Task: estimate the r²SCAN shifted to the HSE06 gap result for Ca2Hf3O8 in C2/m.
Answer: refractive index at long wavelengths 1.88, electronic permittivity 3.54, refractive index at 589 nm 1.91, birefringence at long wavelengths 0.082, birefringence at 589 nm 0.087 and Abbe number 47

Q: What does r²SCAN+rVV10 shifted to the HSE06 gap give for Cs2SiBr6 in Fm-3m?
A: The refractive index at long wavelengths is 1.87, the electronic permittivity is 3.49, the refractive index at 589 nm is 1.91, the onset of direct absorption at 1 per μm is 3.23 eV, the theoretical onset above band gap is 0.53 eV and the onset of direct absorption at 10 per μm is 6.38 eV.

Task: estimate the r²SCAN+rVV10 shifted to the HSE06 gap result for ordered In0.5Ga0.5Cl2 in Pnma.
Answer: refractive index at long wavelengths 1.86, electronic permittivity 3.46, refractive index at 589 nm 1.91, birefringence at long wavelengths 0.044, birefringence at 589 nm 0.049 and Abbe number 25

Task: estimate the r²SCAN shifted to the HSE06 gap result for Be2InO2(PO4) in C2/c.
Answer: refractive index at long wavelengths 1.67, electronic permittivity 2.78, refractive index at 589 nm 1.68, birefringence at long wavelengths 0.053, birefringence at 589 nm 0.056 and Abbe number 60

Q: What does r²SCAN+rVV10 shifted to the HSE06 gap give for Cs2SnIBr3 in I4mm?
A: The refractive index at long wavelengths is 2.14, the electronic permittivity is 4.58, the refractive index at 589 nm is 2.16, the birefringence at long wavelengths is 0.240, the birefringence at 589 nm is 0.131 and the onset of direct absorption at 1 per μm is 1.53 eV.

Task: estimate the r²SCAN+rVV10 shifted to the HSE06 gap result for C28H36S2 in P-1.
Answer: refractive index at long wavelengths 1.84, electronic permittivity 3.38, refractive index at 589 nm 1.92, birefringence at long wavelengths 0.435, birefringence at 589 nm 0.561 and Abbe number 12

Task: estimate the r²SCAN shifted to the HSE06 gap + spin-orbit coupling result for BiSnSbO6 in P-31c.
Answer: refractive index at long wavelengths 2.14, electronic permittivity 4.60, refractive index at 589 nm 2.23, birefringence at long wavelengths 0.014, birefringence at 589 nm 0.005 and Abbe number 17

Task: estimate the r²SCAN shifted to the HSE06 gap result for Ce2VO2Se2 in C2/m.
Answer: refractive index at long wavelengths 2.51, electronic permittivity 6.32, refractive index at 589 nm 2.92, birefringence at long wavelengths 0.057, birefringence at 589 nm 0.283 and onset of direct absorption at 1 per μm 2.13 eV

Task: estimate the r²SCAN shifted to the HSE06 gap result for La2Mo2O9 in P1.
Answer: refractive index at long wavelengths 2.14, electronic permittivity 4.57, refractive index at 589 nm 2.20, birefringence at long wavelengths 0.097, birefringence at 589 nm 0.113 and Abbe number 25

Task: estimate the r²SCAN+U shifted to the HSE06 gap result for Na3Cr3SnO8 in R-3m.
Answer: refractive index at long wavelengths 1.89, electronic permittivity 3.57, refractive index at 589 nm 1.93, birefringence at long wavelengths 0.152, birefringence at 589 nm 0.166 and Abbe number 35

When Bi2VO5.5 (alloy) is measured, the refractive index is 2.4 (film, at 532 nm).
Q: What does r²SCAN shifted to the HSE06 gap give for Bi4V2O11 in C2?
A: The refractive index at long wavelengths is 2.41, the electronic permittivity is 5.80, the refractive index at 589 nm is 2.53, the birefringence at long wavelengths is 0.092, the birefringence at 589 nm is 0.120 and the onset of direct absorption at 1 per μm is 3.01 eV.

Task: estimate the r²SCAN shifted to the HSE06 gap result for Zr6AsCl15 in Im-3m.
Answer: refractive index at long wavelengths 2.72, electronic permittivity 7.37, refractive index at 589 nm 4.18, onset of direct absorption at 1 per μm 1.88 eV, theoretical onset above band gap 0.01 eV and onset of direct absorption at 10 per μm 1.92 eV

Task: estimate the r²SCAN+rVV10 shifted to the HSE06 gap result for barium hafnium sulfide in C2/m.
Answer: refractive index at long wavelengths 2.67, electronic permittivity 7.15, refractive index at 589 nm 3.03, birefringence at long wavelengths 0.318, birefringence at 589 nm 1.464 and onset of direct absorption at 1 per μm 1.17 eV

Q: What does r²SCAN shifted to the HSE06 gap + spin-orbit coupling give for GeH2At2 in C2/m?
A: The refractive index at long wavelengths is 2.88, the electronic permittivity is 8.31, the refractive index at 589 nm is 4.13, the birefringence at long wavelengths is 0.479, the birefringence at 589 nm is 1.734 and the onset of direct absorption at 1 per μm is 1.88 eV.

Task: estimate the r²SCAN shifted to the HSE06 gap + spin-orbit coupling result for Tl3BSe3 in P21/m.
Answer: refractive index at long wavelengths 3.09, electronic permittivity 9.53, refractive index at 589 nm 3.90, birefringence at long wavelengths 0.358, birefringence at 589 nm 0.791 and onset of direct absorption at 1 per μm 1.58 eV

Q: What does r²SCAN shifted to the HSE06 gap give for Al5C3N in P63/mmc?
A: The refractive index at long wavelengths is 2.49, the electronic permittivity is 6.18, the refractive index at 589 nm is 2.59, the birefringence at long wavelengths is 0.145, the birefringence at 589 nm is 0.170 and the onset of direct absorption at 1 per μm is 3.82 eV.

Task: estimate the r²SCAN+rVV10 shifted to the HSE06 gap result for Cs2PuO5 in P4/mmm.
Answer: refractive index at long wavelengths 1.90, electronic permittivity 3.61, refractive index at 589 nm 2.01, birefringence at long wavelengths 0.043, birefringence at 589 nm 0.120 and onset of direct absorption at 1 per μm 2.36 eV

Task: estimate the r²SCAN+rVV10 shifted to the HSE06 gap result for vanadyl phosphate in P4/n.
Answer: refractive index at long wavelengths 2.04, electronic permittivity 4.18, refractive index at 589 nm 2.13, birefringence at long wavelengths 0.057, birefringence at 589 nm 0.111 and Abbe number 15

Q: What does r²SCAN+rVV10 shifted to the HSE06 gap give for Ge2As2Se5 in P-3m1?
A: The refractive index at long wavelengths is 6.10, the electronic permittivity is 37.2, the refractive index at 589 nm is 5.35, the birefringence at long wavelengths is 0.628, the birefringence at 589 nm is 1.772 and the onset of direct absorption at 1 per μm is 0.75 eV.

Q: What does r²SCAN+rVV10 shifted to the HSE06 gap give for Ca3NBr3 in P21/m?
A: The refractive index at long wavelengths is 1.97, the electronic permittivity is 3.86, the refractive index at 589 nm is 2.03, the birefringence at long wavelengths is 0.008, the birefringence at 589 nm is 0.005 and the Abbe number is 21.

Q: What does r²SCAN+rVV10 shifted to the HSE06 gap give for C30H30CoF6N6O2 in P-1?
A: The refractive index at long wavelengths is 1.69, the electronic permittivity is 2.84, the refractive index at 589 nm is 1.72, the birefringence at long wavelengths is 0.179, the birefringence at 589 nm is 0.204 and the Abbe number is 26.

Task: estimate the r²SCAN+rVV10 shifted to the HSE06 gap result for C10H14O2 in Cc.
Answer: refractive index at long wavelengths 1.63, electronic permittivity 2.67, refractive index at 589 nm 1.65, birefringence at long wavelengths 0.137, birefringence at 589 nm 0.150 and Abbe number 51

Q: What does r²SCAN shifted to the HSE06 gap give for Sr3CaPa2N6 in C2/m?
A: The refractive index at long wavelengths is 2.47, the electronic permittivity is 6.11, the refractive index at 589 nm is 2.67, the birefringence at long wavelengths is 0.128, the birefringence at 589 nm is 0.171 and the onset of direct absorption at 1 per μm is 2.28 eV.

Task: estimate the r²SCAN shifted to the HSE06 gap result for YSi3N5 in P212121.
Answer: refractive index at long wavelengths 2.12, electronic permittivity 4.50, refractive index at 589 nm 2.17, birefringence at long wavelengths 0.010, birefringence at 589 nm 0.011 and Abbe number 35

Q: What does r²SCAN+rVV10 shifted to the HSE06 gap give for BaLaAgSeS2 in Cmcm?
A: The refractive index at long wavelengths is 2.43, the electronic permittivity is 5.92, the refractive index at 589 nm is 2.59, the birefringence at long wavelengths is 0.069, the birefringence at 589 nm is 0.083 and the onset of direct absorption at 1 per μm is 3.06 eV.

In the lab, SrCrO4 (P21/c) shows a refractive index of 2.01.
Task: estimate the r²SCAN shifted to the HSE06 gap result for strontium chromate in P21/c.
Answer: refractive index at long wavelengths 2.03, electronic permittivity 4.11, refractive index at 589 nm 2.10, birefringence at long wavelengths 0.082, birefringence at 589 nm 0.091 and Abbe number 19

Q: What does r²SCAN+U shifted to the HSE06 gap give for CrTiTaO6 in P-31c?
A: The refractive index at long wavelengths is 2.31, the electronic permittivity is 5.35, the refractive index at 589 nm is 2.40, the birefringence at long wavelengths is 0.159, the birefringence at 589 nm is 0.174 and the Abbe number is 19.

Q: What does r²SCAN+U shifted to the HSE06 gap give for gadolinium iron borate in P3121?
A: The refractive index at long wavelengths is 1.94, the electronic permittivity is 3.75, the refractive index at 589 nm is 1.99, the birefringence at long wavelengths is 0.081, the birefringence at 589 nm is 0.090 and the Abbe number is 23.

Q: What does r²SCAN+rVV10 shifted to the HSE06 gap give for C8H10Cl3PTi in P-1?
A: The refractive index at long wavelengths is 1.91, the electronic permittivity is 3.63, the refractive index at 589 nm is 1.98, the birefringence at long wavelengths is 0.078, the birefringence at 589 nm is 0.103 and the Abbe number is 15.

Q: What does r²SCAN+U+rVV10 shifted to the HSE06 gap give for Ni5(TeO3)4Br2 in C2/c?
A: The refractive index at long wavelengths is 2.08, the electronic permittivity is 4.31, the refractive index at 589 nm is 2.14, the birefringence at long wavelengths is 0.094, the birefringence at 589 nm is 0.109 and the Abbe number is 22.

Experimentally, Ce2O3 (P-3m1) has a refractive index of 2.19.
Q: What does r²SCAN+U shifted to the HSE06 gap give for Ce2O3 in Ia-3?
A: The refractive index at long wavelengths is 1.97, the electronic permittivity is 3.86, the refractive index at 589 nm is 2.03, the onset of direct absorption at 1 per μm is 2.73 eV, the theoretical onset above band gap is 0.34 eV and the onset of direct absorption at 10 per μm is 2.86 eV.

Task: estimate the r²SCAN+rVV10 shifted to the HSE06 gap result for BiSb3Se6 in P21/m.
Answer: refractive index at long wavelengths 3.98, electronic permittivity 15.8, refractive index at 589 nm 5.06, birefringence at long wavelengths 0.427, birefringence at 589 nm 0.987 and onset of direct absorption at 1 per μm 1.14 eV